bulk CuBr (space group F-43m), etch reaction CuBr(s) + Hhfac(g) → Cu(hfac)(g) + HBr(g) / rev-vdW-DF2//r²SCAN+rVV10 (remark: only r2SCAN+rVV10 has a lab check's verdict) / overall reaction energy per removed atom 2.38 eV
ZnF2(101), reaction Zn* + 2 F* + SiCl4(g) → Zn vacancy + ZnFCl(g) + SiFCl3(g) at a top Zn atom (originally bonded to 5 F), 1.32 nm² cell / r²SCAN+rVV10 (remark: this method missed its lab check on which materials etch) / overall reaction energy per removed atom 2.51 eV
HfF₄(-111), reaction Hf* + 4 F* + 2 Hacac(g) → Hf vacancy + HfF2(acac)2(g) + 2 HF(g) at a top Hf atom (originally bonded to 6 F), lateral cell area of 1.78 nm² / r²SCAN+rVV10 (remark: this method missed its lab check on which materials etch) / overall reaction energy per removed atom 2.38 eV
clean CaO(100) surface, reaction Ca* + 2 HCl(g) + pyridine(g) → Ca vacancy holding 2 H + CaCl2(py)(g) (py = pyridine) at a top Ca atom (originally bonded to 5 O), lateral cell area of 1.37 nm² / HSE06-D3(BJ)//r²SCAN+rVV10 (remark: not checked against measurements) / overall reaction energy per removed atom -0.97 eV
α-AlF₃(01-12) decorated with a single added AlF₃ unit, reaction Al* + 3 F* + CH3COOH(g) → AlF2(CH3COO)(g) + HF(g) at the added Al atom (originally bonded to 5 F), lateral cell area of 1.92 nm² / HSE06-D3(BJ)//r²SCAN+rVV10 (remark: r2SCAN+rVV10 missed its lab check on which materials etch) / overall reaction energy per removed atom 2.69 eV
solid LaCl₃ (space group P63/m), etch reaction LaCl3(s) + Hacnac(g) → LaCl2(acnac)(g) + HCl(g) (acnac = 4-iminopent-2-en-2-olate) / r²SCAN+rVV10 / overall reaction energy per removed atom 3.25 eV
solid CuCl (space group F-43m), etch reaction CuCl(s) + 2 NH3(g) → CuCl(NH3)2(g) / ωB97M-V//r²SCAN+rVV10 (remark: only r2SCAN+rVV10 has a lab check's verdict) / overall reaction energy per removed atom 0.29 eV
solid CdF₂ (space group Fm-3m), etch reaction CdF2(s) + H(Me2amd)(g) → CdF(Me2amd)(g) + HF(g) (Me2amd = N,N'-dimethylacetamidinate) / RPBE//r²SCAN+rVV10 (remark: only r2SCAN+rVV10 has a lab check's verdict) / overall reaction energy per removed atom 1.55 eV
fluorinated α-Al₂O₃ (0001) surface with an F coverage of 10.2 nm⁻², reaction Al* + 3 F* + 2 NH3(g) → Al vacancy + AlF(NH2)2(g) + 2 HF(g) at a top Al atom (originally bonded to 3 F and 3 O), after surface restructuring, in a cell of 1.37 nm² / rev-vdW-DF2//r²SCAN+rVV10 (remark: r2SCAN+rVV10 missed its lab check on which materials etch; the surface has many rebuilt forms, and lower ones may exist) / overall reaction energy per removed atom 5.90 eV
amorphous ZrF4, reaction Zr* + 4 F* + 3 Hacac(g) → Zr vacancy + ZrF(acac)3(g) + 3 HF(g) at a top Zr atom (originally bonded to 6 F), 1.39 nm² cell / RPBE//r²SCAN+rVV10 (remark: r2SCAN+rVV10 missed its lab check on which materials etch; one site of one small amorphous model) / overall reaction energy per removed atom 2.40 eV
SnF4(001), reaction Sn* + 4 F* + H2O(g) → Sn vacancy + SnF3(OH)(g) + HF(g) at a top Sn atom (originally bonded to 6 F), 1.65 nm² cell / ωB97M-V//r²SCAN+rVV10 (remark: r2SCAN+rVV10 missed its lab check on which materials etch) / overall reaction energy per removed atom 4.49 eV
GaF3(01-12) at its sixfold site, reaction Ga* + 3 F* + 2 C2H6(g) → Ga vacancy + GaF(C2H5)2(g) + 2 HF(g) at a top Ga atom (originally bonded to 6 F), 2.01 nm² cell / HSE06-D3(BJ)//r²SCAN+rVV10 (remark: r2SCAN+rVV10 missed its lab check on which materials etch) / overall reaction energy per removed atom 5.66 eV